Calculated properties

Calculations on a silicon-for-aluminum substitution paired with a vacant nitrogen site in wurtzite AlN (P6₃mc) (spin-1/2 center with charge +1, near-Cs symmetry) with r²SCAN on HSE06 geometries yield a net spin on all the Al atoms of 0.37 electrons, a net spin on all the N atoms of 0.28 electrons and a net spin on all the Si atoms of 0.35 electrons.